Computed values

## interstitial H in a TiN(111)/a-HfO2/TiN(111) stack with an excess of 5.2 O per nm², 0.9 Å from the electrode's outer plane at interface 1, 8.6×10¹³ per cm²
HSE06 results
remark: one site in one model; includes a wider rearrangement of the stack; run without spin; only its sign was checked against measurements
shift of the electron barrier (positive if the effective work function rises): 0.32 eV

## interstitial N in a stack of monoclinic ZrO2(010) sandwiched between TiN(001) electrodes, 2.0 Å from the electrode's outer plane at interface 1, 9.2×10¹³ per cm²
PBEsol results
remark: one site in one model; the defect moves or rebonds away from this site; the oxide holds a little charge at the Fermi level; only its sign was checked against measurements
shift of the electron barrier (positive if the effective work function rises): 0.33 eV